Computed values

When KPN2 (Fd-3m, #227) is calculated with PET-OMat-S (machine-learned potential), the lowest optical phonon frequency at Γ (imaginary shown as negative) is -189.4 cm-1.

We ran HISS on Sr2Mg3O5 (Immm) (+1.6% uniaxial strain along [001], other dimensions held) and found that its lowest optical phonon frequency at Γ (imaginary shown as negative) is -90.16 cm-1.

When ordered CdS0.75Te0.25 (Amm2, #38) is calculated with PET-MAD-S 1.6 (machine-learned potential), the lowest optical phonon frequency at Γ (imaginary shown as negative) is 32.10 cm-1.

We ran SevenNet-l3i5+D3(BJ) (machine-learned potential) on NaAcSbH (P-6m2) (+2% uniaxial strain along [0001], other dimensions held) (remark: without LO-TO splitting) and found that its top zone-centre optical mode is 833 cm-1.